First-principles data

compound	symmetry	case	functional	result	measured
BaMgTe$_2$O$_7$	Ama2, No. 40	-	r²SCAN+rVV10	E$_{form}$ -2.02 eV/atom	-
Zn2GaAsS2	Cmc21	carriers: electrons	full matrix elements in PBEsol, on HSE06's bands	full-matrix-element electron mobility 900 cm²/Vs	-
ordered TiSe$_{0.75}$S$_{0.25}$	P$\bar{6}$m2, No. 187	-	r²SCAN	E$_{form}$ -1.32 eV/atom	-
KTaO3	Pm-3m	carriers: electrons	HSE06 without spin-orbit coupling, over all directions	effective mass of electrons 0.46 m_0	electron mass = 0.8 m_e (perovskite, density-of-states, Seebeck coefficient)